Ag2GeO3 (space group P212121), Sb on Ge's site, in equilibrium with the phases into which the crystal would decompose by r2SCAN with HSE06 band edges -> defect formation energy E^f for a mid-gap Fermi level 1.55 eV
Na14Cd2O9 (space group P-3, trigonal), F_O defect, Wyckoff position 1a at (0, 0, 0), chemical potentials most favourable to the defect by r2SCAN with HSE06 band edges (remark: further charges may be stable) -> defect formation energy E^f for a mid-gap Fermi level -0.10 eV
Lu6Ge4O17 (space group P2/c, monoclinic), Cl_O defect, Wyckoff position 4g (0.49, 0.42, 0.61), chemical potential limit giving the lowest defect formation energy by r2SCAN with HSE06 band edges -> defect formation energy E^f for a mid-gap Fermi level 0.74 eV
tetragonal strontium hafnate (space group I4/mcm, tetragonal), Nb_Hf defect, under the most favorable growth conditions for the defect by r2SCAN with HSE06 band edges (remark: further charges may be stable; The perfect crystal gains by a distortion that a defect or a carrier set off in another calculation, so it is probably unstable at 0 K, and these numbers are for the undistorted form) -> defect formation energy E^f for a mid-gap Fermi level -1.10 eV
monoclinic strontium metaniobate, F_O defect, 4e (0.25, 0.14, 0.37), under optimal growth conditions for forming this defect by r2SCAN with HSE06 band edges (remark: further charges may be stable) -> defect formation energy E^f for a mid-gap Fermi level -1.51 eV
Ba2Ga6O11 (space group Pnnm, orthorhombic), Sn_Ga defect, 2c position, (x, y, z) = (0, 0.5, 0), growth chemical potentials minimizing the defect's E_form by r2SCAN with HSE06 band edges (remark: further charges may be stable) -> defect formation energy E^f for a mid-gap Fermi level -0.69 eV
K4Na2Si6O15 (space group C2/c, monoclinic), Ba_K defect, Wyckoff site 8f, x = 0.06, y = 0.13, z = 0.17, optimal growth conditions for forming this defect by r2SCAN with HSE06 band edges (remark: further charges may be stable) -> defect formation energy E^f for a mid-gap Fermi level -0.78 eV
BaZnP2O7 (barium zinc pyrophosphate) (space group P-1, triclinic), K_Ba defect, under the most favorable growth conditions for the defect by r2SCAN with HSE06 band edges (remark: further charges may be stable) -> defect formation energy E^f for a mid-gap Fermi level -0.45 eV
Pb5Zr4TiO15 (PZT 80/20) (space group Cm, monoclinic), Al_Ti defect, under the most favorable growth conditions for the defect by r2SCAN with HSE06 band edges (remark: further charges may be stable) -> defect formation energy E^f for a mid-gap Fermi level 0.27 eV
triclinic WO3 (space group P-1), Cl on O's site, site 2i at 0.22 0.03 1.01, in the growth that favours it most by r2SCAN with HSE06 band edges (remark: further charges may be stable) -> defect formation energy E^f for a mid-gap Fermi level -0.31 eV
Bi3InO6 (space group R-3, rhombohedral), Pb_Bi defect, under the most favorable growth conditions for the defect by r2SCAN with HSE06 band edges -> defect formation energy E^f for a mid-gap Fermi level 0.03 eV
Ba2Y2O5 (space group C2/m, monoclinic), H_i defect, under the most favorable growth conditions for the defect by r2SCAN with HSE06 band edges -> defect formation energy E^f for a mid-gap Fermi level 0.42 eV
ScAlCO (space group P63mc), N on C's site, in the growth that favours it most by r2SCAN with HSE06 band edges (remark: further charges may be stable) -> defect formation energy E^f for a mid-gap Fermi level 0.11 eV
Ba4Zr3O10 (space group I4/mmm, tetragonal), Ba_Zr defect, 4e (0, 0, 0.14), under optimal growth conditions for forming this defect by r2SCAN with HSE06 band edges (remark: further charges may be stable) -> defect formation energy E^f for a mid-gap Fermi level 2.74 eV
monoclinic hafnia (space group P2_1/c, monoclinic), P_Hf defect, under the most favorable growth conditions for the defect by r2SCAN with HSE06 band edges -> defect formation energy E^f for a mid-gap Fermi level 2.72 eV
Ba4Sn3O10 (space group I4/mmm), Pm on Ba's site, site 4e at 0 0 0.3, in the growth that favours it most by r2SCAN with HSE06 band edges (remark: further charges may be stable) -> defect formation energy E^f for a mid-gap Fermi level -0.62 eV
ZnBeTe2 (space group Pmn2_1, orthorhombic), Mn_Zn defect, under the most favorable growth conditions for the defect by r2SCAN+rVV10 with HSE06 band edges -> defect formation energy E^f for a mid-gap Fermi level 0.26 eV
Ba2InNbO6 (barium indium niobate) (space group Fm-3m, cubic), La_Ba defect, under the most favorable growth conditions for the defect by r2SCAN with HSE06 band edges (remark: further charges may be stable) -> defect formation energy E^f for a mid-gap Fermi level -0.07 eV
Ba2HfTiO6 (space group P4mm, tetragonal), Nb_Hf defect, under the most favorable growth conditions for the defect by r2SCAN with HSE06 band edges -> defect formation energy E^f for a mid-gap Fermi level -1.21 eV
SrSbS2F (space group P-1), Cl on S's site, site 2i at 0.22 0.96 0.19, in the growth that favours it most by r2SCAN+rVV10 with HSE06 band edges (remark: further charges may be stable) -> defect formation energy E^f for a mid-gap Fermi level 0.08 eV
Ba6SrZr(BO3)6 (space group R-3, rhombohedral), Al_Zr defect, under the most favorable growth conditions for the defect by r2SCAN with HSE06 band edges (remark: further charges may be stable) -> defect formation energy E^f for a mid-gap Fermi level -0.94 eV
SnGeO4 (space group I41md), Sb on Sn's site, in the growth that favours it most by r2SCAN with HSE06 band edges (remark: further charges may be stable) -> defect formation energy E^f for a mid-gap Fermi level -1.19 eV
Ba4RhSbO8 (space group Cmmm, orthorhombic), W_Sb defect, under the most favorable growth conditions for the defect by r2SCAN with HSE06 band edges (remark: further charges may be stable) -> defect formation energy E^f for a mid-gap Fermi level 0.00 eV
Mg2ZnP2 (space group P3m1, trigonal), Mg_i defect, under the most favorable growth conditions for the defect by r2SCAN with HSE06 band edges (remark: further charges may be stable) -> defect formation energy E^f for a mid-gap Fermi level 2.10 eV
BaSr3O4 (space group Cmmm, orthorhombic), Cl_O defect, 4i, frac. coords. 0 0.26 0, growth conditions minimizing the defect's E_form by r2SCAN with HSE06 band edges (remark: further charges may be stable) -> defect formation energy E^f for a mid-gap Fermi level -0.03 eV
LaBiO4 (space group C2/c, monoclinic), W_Bi defect, at the chemical potentials of the host's decomposition phases by r2SCAN with HSE06 band edges -> defect formation energy E^f for a mid-gap Fermi level -0.43 eV
orthorhombic yttrium fluoride (space group Pnma, orthorhombic), Hf_Y defect, under the most favorable growth conditions for the defect by r2SCAN with HSE06 band edges -> defect formation energy E^f for a mid-gap Fermi level -1.38 eV
luzonite-type InGa3N4, Mg_In defect, at the chemical potentials of the host's decomposition phases by r2SCAN with HSE06 band edges (remark: further charges may be stable) -> defect formation energy E^f for a mid-gap Fermi level 0.85 eV
Ba4MgSi2N6 (space group Fddd, orthorhombic), La_Ba defect, Wyckoff position 16g (0.12, 0.12, 0.29), chemical potential limit giving the lowest defect formation energy by r2SCAN with HSE06 band edges (remark: further charges may be stable) -> defect formation energy E^f for a mid-gap Fermi level -0.28 eV
BaCaO2 (space group Pnma), Mn on Ca's site, in the growth that favours it most by r2SCAN with HSE06 band edges -> defect formation energy E^f for a mid-gap Fermi level 0.04 eV
CaTa2O(P4O13)(P2O7) (space group C2/m, monoclinic), Ca_i defect, under the most favorable growth conditions for the defect by r2SCAN with HSE06 band edges (remark: further charges may be stable) -> defect formation energy E^f for a mid-gap Fermi level -0.13 eV
double perovskite barium indium tantalate, W_Ta defect, under the most favorable growth conditions for the defect by r2SCAN with HSE06 band edges (remark: further charges may be stable) -> defect formation energy E^f for a mid-gap Fermi level -0.42 eV